Computed values

GeSb2Te4 (I-4m2), on the lattice of SnSb2Te4 / GGA-PBEsol / mean distance to the nearest neighbour 3.027 Å / mean distance from the Ge site to its 6 nearest neighbours 3.037 Å
ordered BaZr0.5Ti0.5O3 (P4/mmm), +2.25% shear strain between [001] and [100] / GGA-PBEsol / energy relative to the unstrained cell 2.208 meV/atom / shear stress 2.307 GPa